Relaxed structures from a DFT study of Ti substituting for Al at the coincidence interface of IrAl(110) with O-terminated α-quartz SiO2(0001)

They can include metastable forms and reference structures, such as a clean host or a free molecule. Learned potentials proposed many of the starting structures, and made any amorphous part.

A slab (Al62Ir63O72Si30Ti), relaxed in r2SCAN with the first 38 atoms held:
228
Lattice="0 8.4671 0 -14.9678 0 0 0 0 37.18" pbc="T T F"
Si -12.215 1.579 15.008
Si -9.733 5.807 15.061
Si -14.733 5.739 15.227
Si -7.29 1.727 15.259
Si -2.18 1.705 15.303
Si -4.706 5.992 15.285
O -13.592 0.952 15.493
O -0.994 4.904 15.822
O -10.976 5.304 15.922
O -5.91 1.82 16.134
O -8.476 5.984 16.102
O -3.346 6.146 16.165
O -8.473 1.477 16.342
O -11.264 1.665 16.34
O -3.3 1.253 16.43
O -0.937 1.65 16.403
O -5.817 5.534 16.43
O -13.713 5.913 16.502
Al -14.182 0.908 17.114
Al -2.096 5.154 17.146
Al -4.886 0.878 17.309
Al -7.585 5.045 17.321
Al -10.785 0.637 17.728
Al -10.874 5.057 17.655
Al -1.925 0.715 17.847
Al -7.863 0.76 17.882
Al -13.788 4.834 17.921
Ir -12.205 2.905 18.034
Al -4.857 4.988 17.969
Ir -9.213 7.127 18.039
Ir -6.293 2.949 18.109
Ir -0.476 2.998 18.096
Ir -9.199 3.079 18.081
Ir -3.297 3.081 18.127
Ir -3.395 7.19 18.108
Ir -12.468 7.272 18.088
Ir -6.241 7.305 18.103
Ir -0.278 7.27 18.103
O -8.784 2.973 6.511
O -11.351 7.251 6.538
O -6.067 7.253 6.506
O -13.938 2.916 6.642
O -3.562 3.072 6.627
O -1.344 7.322 6.618
O -4.603 2.249 7.548
O -7.073 6.504 7.524
O -12.172 6.411 7.646
O -2.259 6.451 7.623
O -9.66 2.238 7.652
O -14.808 2.133 7.752
Si -8.688 3.485 8.042
Si -11.264 7.683 8.094
Si -6.127 7.718 8.052
Si -13.859 3.382 8.189
Si -3.712 3.447 8.192
Si -1.346 7.67 8.197
O -6.767 0.636 8.502
O -9.305 4.87 8.515
O -11.973 0.528 8.652
O -14.519 4.74 8.695
O -4.416 4.789 8.686
O -2.049 0.507 8.782
O -7.415 3.15 8.978
O -9.953 7.381 8.99
O -12.583 3.053 9.117
O -4.96 7.347 9.104
O -0.108 7.288 9.157
O -2.58 3.051 9.273
Si -6.921 1.759 9.642
Si -9.426 6.001 9.655
Si -12.031 1.679 9.776
Si -14.522 5.912 9.802
Si -4.468 5.964 9.783
Si -2.072 1.652 9.911
O -10.563 1.951 10.392
O -5.516 2.028 10.404
O -13.037 6.184 10.368
O -3.012 6.206 10.442
O -7.994 6.26 10.367
O -0.61 1.882 10.55
O -8.012 1.249 10.714
O -10.498 5.495 10.754
O -13.053 1.204 10.943
O -0.546 5.467 11.013
O -5.508 5.553 10.953
O -3.106 1.201 11.081
Si -9.444 1.414 11.431
Si -11.936 5.699 11.453
Si -7.003 5.727 11.533
Si -4.59 1.521 11.632
Si -2.014 5.74 11.628
Si -14.475 1.467 11.661
O -9.86 8.439 12.018
O -12.391 4.293 12.091
O -7.498 4.297 12.092
O -5.233 0.207 12.31
O -2.578 4.405 12.344
O -14.94 0.13 12.437
O -9.312 2.477 12.638
O -11.837 6.823 12.605
O -14.355 2.675 12.726
O -1.956 6.906 12.741
O -4.505 2.666 12.771
O -6.984 6.783 12.764
Si -10.816 7.914 13.216
Si -8.434 3.673 13.255
Si -13.298 3.753 13.312
Si -6.14 7.972 13.446
Si -3.545 3.759 13.459
Si -0.986 7.943 13.507
O -11.605 0.706 13.804
O -9.402 4.804 13.839
O -14.095 4.983 13.963
O -7.147 0.54 14.162
O -1.943 0.605 14.17
O -4.498 4.86 14.161
O -12.371 3.077 14.431
O -9.95 7.266 14.4
O -7.51 3.116 14.464
O -2.626 3.065 14.601
O -5.147 7.372 14.59
O -0.203 7.199 14.694
Ir -9.326 0.696 20.05
Al -13.788 2.794 19.976
Al -10.787 2.822 20.024
Al -10.814 7.046 19.96
Al -1.823 7.048 20.03
Ir -12.289 0.703 20.076
Ir -6.334 0.719 20.111
Ir -3.339 0.711 20.081
Ir -0.35 0.744 20.088
Al -7.812 2.834 20.064
Al -4.823 2.81 20.083
Al -1.851 2.844 20.113
Ir -12.31 4.932 20.051
Ir -9.328 4.948 20.082
Ir -6.336 4.947 20.096
Ir -0.328 4.937 20.076
Ir -3.325 4.966 20.134
Al -7.813 7.04 20.059
Al -13.823 7.07 20.099
Al -4.83 7.072 20.112
Al -13.794 0.718 22.127
Al -10.829 0.709 22.131
Al -7.831 0.708 22.143
Al -1.841 0.714 22.131
Al -13.818 4.94 22.122
Al -10.803 4.945 22.13
Al -4.829 0.712 22.159
Ir -12.31 2.831 22.168
Ir -9.319 2.81 22.186
Ir -6.333 2.828 22.21
Ir -3.339 2.83 22.207
Ir -0.329 2.82 22.194
Al -7.838 4.949 22.155
Al -4.836 4.95 22.157
Al -1.821 4.95 22.163
Ir -12.301 7.043 22.173
Ir -9.332 7.065 22.186
Ir -6.335 7.054 22.207
Ir -3.326 7.057 22.21
Ir -0.344 7.069 22.182
Ir -12.307 0.705 24.265
Ir -9.327 0.705 24.287
Ir -6.338 0.697 24.274
Ir -3.331 0.691 24.263
Ir -0.328 0.693 24.257
Al -13.81 2.824 24.291
Al -10.821 2.821 24.282
Al -7.817 2.829 24.307
Al -4.826 2.825 24.305
Al -1.835 2.817 24.3
Ir -12.31 4.934 24.259
Ir -9.321 4.936 24.284
Ir -6.329 4.947 24.298
Ir -3.331 4.937 24.288
Ir -0.337 4.943 24.269
Al -13.805 7.054 24.265
Al -10.829 7.06 24.304
Al -7.837 7.056 24.298
Al -4.819 7.052 24.308
Al -1.828 7.054 24.32
Ir -0.332 2.817 26.345
Al -13.815 0.718 26.391
Al -10.825 0.702 26.443
Al -7.821 0.714 26.409
Al -4.86 0.695 26.368
Al -1.784 0.693 26.372
Ir -12.292 2.811 26.365
Ir -9.321 2.826 26.384
Ir -6.328 2.827 26.373
Ir -3.339 2.758 26.374
Al -13.795 4.926 26.381
Al -7.821 4.94 26.445
Al -4.795 4.927 26.428
Al -1.869 4.926 26.415
Al -10.83 4.952 26.388
Ir -0.307 7.047 26.404
Ir -12.344 7.072 26.372
Ir -9.328 7.061 26.391
Ir -6.337 7.053 26.386
Ir -3.315 7.067 26.398
Ir -3.326 0.663 28.368
Ir -12.338 4.909 28.425
Ir -0.307 4.863 28.387
Ir -9.325 0.723 28.503
Ir -6.271 0.727 28.465
Ir -12.333 0.774 28.495
Ir -0.354 0.861 28.465
Al -7.77 2.784 28.549
Ir -9.324 4.966 28.492
Ir -6.322 4.994 28.5
Ir -3.328 5.174 28.506
Al -13.799 2.832 28.62
Al -10.817 2.902 28.566
Al -10.924 7.009 28.556
Al -4.863 7.107 28.634
Al -7.806 7.155 28.573
Ti -1.639 7.089 28.695
Ir -4.691 2.939 28.807
Ir -1.998 2.938 28.766
Ir -13.94 7.148 28.847
Al -10.839 0.709 30.364
Al -4.769 1.147 30.423
Al -1.891 1.159 30.43
Al -7.847 4.975 30.368
Al -13.833 5.347 30.353
Al -3.312 3.62 30.69

A slab (Al62Ir63O72Si30Ti), relaxed in r2SCAN with the first 38 atoms held:
228
Lattice="0 8.4671 0 -14.9678 0 0 0 0 37.18" pbc="T T F"
Si -12.215 1.579 15.008
Si -9.733 5.807 15.061
Si -14.733 5.739 15.227
Si -7.29 1.727 15.259
Si -2.18 1.705 15.303
Si -4.706 5.992 15.285
O -13.592 0.952 15.493
O -0.994 4.904 15.822
O -10.976 5.304 15.922
O -5.91 1.82 16.134
O -8.476 5.984 16.102
O -3.346 6.146 16.165
O -8.473 1.477 16.342
O -11.264 1.665 16.34
O -3.3 1.253 16.43
O -0.937 1.65 16.403
O -5.817 5.534 16.43
O -13.713 5.913 16.502
Al -14.182 0.908 17.114
Al -2.096 5.154 17.146
Al -4.886 0.878 17.309
Al -7.585 5.045 17.321
Al -10.785 0.637 17.728
Al -10.874 5.057 17.655
Al -1.925 0.715 17.847
Al -7.863 0.76 17.882
Al -13.788 4.834 17.921
Ir -12.205 2.905 18.034
Al -4.857 4.988 17.969
Ir -9.213 7.127 18.039
Ir -6.293 2.949 18.109
Ir -0.476 2.998 18.096
Ir -9.199 3.079 18.081
Ir -3.297 3.081 18.127
Ir -3.395 7.19 18.108
Ir -12.468 7.272 18.088
Ir -6.241 7.305 18.103
Ir -0.278 7.27 18.103
O -8.785 2.972 6.513
O -11.352 7.251 6.541
O -6.068 7.252 6.508
O -13.94 2.916 6.644
O -3.561 3.073 6.629
O -1.343 7.322 6.62
O -4.602 2.25 7.549
O -7.072 6.503 7.527
O -12.173 6.41 7.648
O -2.258 6.451 7.625
O -9.66 2.238 7.654
O -14.809 2.133 7.755
Si -8.688 3.485 8.044
Si -11.265 7.683 8.097
Si -6.127 7.717 8.055
Si -13.859 3.382 8.191
Si -3.712 3.448 8.194
Si -1.346 7.67 8.199
O -6.767 0.636 8.504
O -9.305 4.87 8.517
O -11.974 0.527 8.654
O -14.519 4.74 8.698
O -4.416 4.789 8.688
O -2.049 0.507 8.784
O -7.415 3.15 8.98
O -9.954 7.381 8.992
O -12.582 3.053 9.118
O -4.96 7.347 9.106
O -0.108 7.289 9.159
O -2.581 3.051 9.275
Si -6.921 1.76 9.643
Si -9.426 6.001 9.657
Si -12.031 1.679 9.778
Si -14.522 5.913 9.804
Si -4.468 5.964 9.784
Si -2.072 1.652 9.913
O -10.562 1.95 10.393
O -5.515 2.028 10.405
O -13.037 6.184 10.369
O -3.012 6.206 10.444
O -7.994 6.26 10.369
O -0.61 1.882 10.551
O -8.012 1.25 10.717
O -10.497 5.494 10.756
O -13.052 1.206 10.946
O -0.546 5.468 11.015
O -5.508 5.553 10.955
O -3.106 1.201 11.083
Si -9.444 1.413 11.432
Si -11.936 5.698 11.454
Si -7.003 5.727 11.534
Si -4.59 1.52 11.633
Si -2.014 5.739 11.63
Si -14.475 1.467 11.663
O -9.86 8.438 12.019
O -12.392 4.292 12.091
O -7.499 4.296 12.092
O -5.234 0.206 12.31
O -2.579 4.405 12.345
O -14.941 0.13 12.438
O -9.313 2.477 12.639
O -11.837 6.822 12.607
O -14.357 2.674 12.728
O -1.957 6.906 12.743
O -4.505 2.665 12.773
O -6.984 6.781 12.766
Si -10.816 7.914 13.217
Si -8.435 3.673 13.255
Si -13.299 3.753 13.312
Si -6.14 7.971 13.447
Si -3.546 3.759 13.46
Si -0.986 7.943 13.508
O -11.605 0.706 13.804
O -9.402 4.804 13.839
O -14.095 4.984 13.962
O -7.147 0.54 14.162
O -1.944 0.605 14.17
O -4.499 4.86 14.161
O -12.371 3.078 14.431
O -9.95 7.267 14.401
O -7.51 3.116 14.464
O -2.626 3.065 14.602
O -5.147 7.373 14.591
O -0.203 7.2 14.695
Al -13.787 2.794 19.975
Al -10.788 2.822 20.024
Al -10.815 7.045 19.96
Al -1.823 7.047 20.03
Ir -12.288 0.702 20.077
Ir -9.326 0.695 20.051
Ir -6.334 0.718 20.111
Ir -3.339 0.709 20.08
Ir -0.349 0.743 20.089
Al -7.813 2.834 20.064
Al -4.823 2.809 20.081
Al -1.85 2.843 20.112
Ir -12.31 4.932 20.052
Ir -9.328 4.948 20.082
Ir -6.336 4.947 20.096
Ir -0.327 4.938 20.077
Ir -3.325 4.966 20.133
Al -7.813 7.04 20.059
Al -13.822 7.07 20.099
Al -4.831 7.071 20.112
Al -13.792 0.719 22.127
Al -10.829 0.708 22.131
Al -7.831 0.707 22.143
Al -1.841 0.714 22.13
Al -13.817 4.939 22.124
Al -10.804 4.944 22.129
Al -4.83 0.711 22.158
Ir -12.31 2.83 22.168
Ir -9.318 2.81 22.185
Ir -6.333 2.827 22.209
Ir -3.34 2.829 22.201
Ir -0.327 2.82 22.192
Al -7.837 4.949 22.156
Al -4.836 4.949 22.158
Al -1.822 4.949 22.162
Ir -12.302 7.042 22.176
Ir -9.332 7.065 22.187
Ir -6.335 7.053 22.208
Ir -3.325 7.055 22.212
Ir -0.343 7.069 22.186
Ir -12.307 0.709 24.269
Ir -9.326 0.706 24.287
Ir -6.337 0.697 24.277
Ir -3.331 0.692 24.256
Ir -0.327 0.702 24.257
Al -13.81 2.824 24.296
Al -10.821 2.821 24.279
Al -7.817 2.829 24.306
Al -4.827 2.824 24.301
Al -1.833 2.817 24.285
Ir -12.311 4.928 24.262
Ir -9.32 4.937 24.283
Ir -6.326 4.947 24.303
Ir -3.332 4.93 24.288
Ir -0.34 4.937 24.273
Al -4.819 7.05 24.311
Al -13.802 7.055 24.269
Al -10.83 7.061 24.303
Al -7.837 7.056 24.299
Al -1.831 7.053 24.317
Al -13.817 0.711 26.397
Al -10.822 0.704 26.436
Al -7.822 0.714 26.411
Al -4.856 0.695 26.371
Al -1.786 0.684 26.361
Ir -3.32 2.748 26.355
Ir -12.307 2.812 26.389
Ir -9.326 2.828 26.381
Ir -6.326 2.827 26.374
Ir -0.332 2.819 26.38
Al -13.811 4.935 26.383
Al -7.82 4.941 26.444
Al -4.78 4.923 26.449
Al -1.877 4.932 26.42
Al -10.826 4.953 26.378
Ir -12.337 7.071 26.377
Ir -9.327 7.064 26.392
Ir -6.342 7.054 26.389
Ir -3.331 7.069 26.38
Ir -0.302 7.054 26.368
Ir -3.312 0.651 28.375
Ir -12.338 4.923 28.406
Ir -0.331 4.927 28.405
Ir -9.33 0.73 28.506
Ir -6.266 0.743 28.467
Ir -12.328 0.79 28.499
Ir -0.371 0.808 28.473
Ir -9.328 4.977 28.488
Ir -6.324 4.991 28.507
Ir -3.321 5.21 28.539
Al -7.776 2.79 28.55
Al -10.815 2.916 28.577
Al -10.917 7.024 28.573
Al -4.903 7.112 28.637
Al -7.807 7.166 28.575
Ti -13.831 2.843 28.669
Al -1.642 7.102 28.65
Ir -4.681 2.944 28.763
Ir -2.006 2.951 28.76
Ir -13.833 7.144 28.829
Al -10.832 0.745 30.385
Al -4.744 1.169 30.418
Al -1.896 1.202 30.435
Al -7.857 4.987 30.372
Al -13.798 5.351 30.377
Al -3.341 3.633 30.681

A slab (Al62Ir63O72Si30Ti), relaxed in r2SCAN with the first 38 atoms held:
228
Lattice="0 8.4671 0 -14.9678 0 0 0 0 37.18" pbc="T T F"
Si -12.215 1.579 15.008
Si -9.733 5.807 15.061
Si -14.733 5.739 15.227
Si -7.29 1.727 15.259
Si -2.18 1.705 15.303
Si -4.706 5.992 15.285
O -13.592 0.952 15.493
O -0.994 4.904 15.822
O -10.976 5.304 15.922
O -5.91 1.82 16.134
O -8.476 5.984 16.102
O -3.346 6.146 16.165
O -8.473 1.477 16.342
O -11.264 1.665 16.34
O -3.3 1.253 16.43
O -0.937 1.65 16.403
O -5.817 5.534 16.43
O -13.713 5.913 16.502
Al -14.182 0.908 17.114
Al -2.096 5.154 17.146
Al -4.886 0.878 17.309
Al -7.585 5.045 17.321
Al -10.785 0.637 17.728
Al -10.874 5.057 17.655
Al -1.925 0.715 17.847
Al -7.863 0.76 17.882
Al -13.788 4.834 17.921
Ir -12.205 2.905 18.034
Al -4.857 4.988 17.969
Ir -9.213 7.127 18.039
Ir -6.293 2.949 18.109
Ir -0.476 2.998 18.096
Ir -9.199 3.079 18.081
Ir -3.297 3.081 18.127
Ir -3.395 7.19 18.108
Ir -12.468 7.272 18.088
Ir -6.241 7.305 18.103
Ir -0.278 7.27 18.103
O -8.784 2.973 6.513
O -11.348 7.255 6.539
O -6.066 7.251 6.507
O -13.936 2.917 6.643
O -3.56 3.071 6.629
O -1.342 7.322 6.62
O -7.072 6.502 7.526
O -4.6 2.247 7.551
O -12.171 6.413 7.645
O -2.257 6.451 7.625
O -9.66 2.238 7.654
O -14.808 2.134 7.753
Si -8.687 3.484 8.044
Si -11.261 7.684 8.096
Si -6.126 7.715 8.054
Si -13.858 3.382 8.191
Si -3.71 3.446 8.194
Si -1.345 7.67 8.199
O -6.767 0.633 8.504
O -9.305 4.869 8.519
O -11.97 0.528 8.654
O -14.518 4.741 8.696
O -4.415 4.787 8.688
O -2.048 0.507 8.783
O -7.414 3.149 8.979
O -9.951 7.38 8.991
O -12.583 3.053 9.12
O -4.96 7.345 9.106
O -0.107 7.289 9.159
O -2.578 3.051 9.275
Si -6.92 1.758 9.643
Si -9.424 6.001 9.657
Si -12.029 1.68 9.778
Si -14.52 5.912 9.803
Si -4.467 5.963 9.784
Si -2.07 1.651 9.913
O -10.561 1.954 10.394
O -5.515 2.026 10.405
O -13.035 6.183 10.368
O -3.01 6.205 10.443
O -7.991 6.26 10.368
O -0.608 1.88 10.551
O -8.012 1.249 10.716
O -10.495 5.496 10.758
O -13.05 1.203 10.945
O -0.544 5.467 11.015
O -5.506 5.552 10.956
O -3.104 1.202 11.083
Si -9.443 1.414 11.432
Si -11.934 5.699 11.454
Si -7.001 5.727 11.534
Si -4.588 1.52 11.633
Si -2.012 5.739 11.629
Si -14.473 1.466 11.662
O -9.862 8.439 12.017
O -12.39 4.293 12.091
O -7.499 4.297 12.092
O -5.23 0.207 12.313
O -2.576 4.405 12.346
O -14.939 0.13 12.439
O -9.311 2.475 12.641
O -11.838 6.823 12.608
O -14.355 2.675 12.726
O -1.955 6.907 12.741
O -4.504 2.668 12.771
O -6.983 6.783 12.765
Si -10.816 7.914 13.216
Si -8.434 3.673 13.256
Si -13.298 3.753 13.312
Si -6.139 7.972 13.447
Si -3.545 3.76 13.459
Si -0.985 7.943 13.508
O -11.604 0.706 13.805
O -9.402 4.803 13.84
O -14.094 4.984 13.963
O -7.147 0.54 14.161
O -1.943 0.605 14.17
O -4.498 4.86 14.161
O -12.371 3.077 14.431
O -9.95 7.266 14.399
O -7.509 3.117 14.465
O -2.627 3.065 14.602
O -5.148 7.373 14.592
O -0.204 7.199 14.695
Al -13.788 2.795 19.975
Al -10.786 2.822 20.023
Ir -12.309 4.933 20.05
Al -10.814 7.046 19.961
Al -1.824 7.049 20.03
Ir -12.288 0.703 20.075
Ir -9.325 0.695 20.051
Ir -6.334 0.719 20.112
Ir -3.34 0.711 20.08
Ir -0.35 0.744 20.086
Al -7.812 2.834 20.065
Al -4.824 2.811 20.083
Al -1.851 2.844 20.112
Ir -9.328 4.948 20.083
Ir -6.336 4.947 20.096
Ir -0.328 4.939 20.074
Ir -3.325 4.967 20.133
Al -7.812 7.04 20.06
Al -13.823 7.071 20.099
Al -4.831 7.072 20.113
Al -13.795 0.719 22.127
Al -10.827 0.709 22.129
Al -7.828 0.707 22.148
Al -1.842 0.715 22.128
Al -13.818 4.941 22.121
Al -10.804 4.945 22.131
Al -4.829 0.711 22.162
Ir -12.309 2.832 22.166
Ir -9.318 2.81 22.186
Ir -6.332 2.828 22.211
Ir -3.339 2.83 22.204
Ir -0.327 2.82 22.189
Al -7.836 4.95 22.157
Al -4.836 4.95 22.158
Al -1.822 4.951 22.161
Ir -12.302 7.044 22.172
Ir -9.331 7.065 22.188
Ir -6.334 7.054 22.21
Ir -3.326 7.057 22.212
Ir -0.345 7.07 22.181
Ir -12.307 0.705 24.261
Ir -9.327 0.705 24.288
Ir -6.331 0.694 24.284
Ir -3.327 0.694 24.263
Ir -0.333 0.698 24.254
Al -13.812 2.825 24.292
Al -10.823 2.822 24.28
Al -7.817 2.826 24.305
Al -4.827 2.823 24.302
Al -1.828 2.82 24.286
Ir -12.313 4.935 24.259
Ir -9.32 4.936 24.284
Ir -6.327 4.946 24.301
Ir -3.33 4.935 24.286
Ir -0.338 4.94 24.264
Al -13.807 7.055 24.265
Al -10.829 7.059 24.303
Al -7.836 7.056 24.301
Al -4.816 7.052 24.315
Al -1.83 7.055 24.322
Ir -3.329 2.767 26.347
Ir -0.344 2.819 26.349
Al -13.812 0.721 26.373
Al -10.828 0.704 26.441
Al -7.821 0.711 26.408
Al -4.837 0.701 26.398
Al -1.797 0.697 26.388
Ir -12.295 2.814 26.363
Ir -9.323 2.826 26.381
Ir -6.327 2.825 26.371
Al -13.815 4.929 26.389
Al -7.822 4.941 26.445
Al -4.781 4.928 26.443
Al -1.865 4.939 26.419
Al -10.831 4.952 26.382
Ir -12.347 7.071 26.374
Ir -9.333 7.061 26.394
Ir -6.341 7.051 26.392
Ir -3.329 7.075 26.388
Ir -0.298 7.054 26.368
Ir -12.342 4.888 28.411
Ir -0.333 4.876 28.414
Ir -3.268 0.585 28.485
Ir -9.329 0.718 28.503
Ir -6.272 0.732 28.469
Ir -12.34 0.794 28.49
Ir -0.339 0.81 28.478
Al -7.787 2.781 28.546
Ir -9.331 4.971 28.49
Ir -6.322 4.972 28.504
Ir -3.319 5.189 28.533
Al -13.832 2.831 28.596
Al -10.815 2.899 28.566
Al -10.955 7.008 28.565
Al -4.911 7.093 28.644
Al -7.81 7.151 28.577
Ir -4.696 2.914 28.706
Al -1.58 7.066 28.677
Ir -2.009 2.91 28.884
Ir -13.842 7.127 28.853
Al -10.84 0.721 30.37
Al -4.774 1.211 30.442
Ti -1.795 1.282 30.447
Al -7.858 4.968 30.372
Al -13.802 5.323 30.364
Al -3.515 3.699 30.694
